c-[C(CHCH₂)CHCHCHCH]* + O* → c-[C(CHCH)CHCHCHCH]* + OH* on Rh(100); RPBE//rev-vdW-DF2; activation barrier from the separately adsorbed reactants: 1.36 eV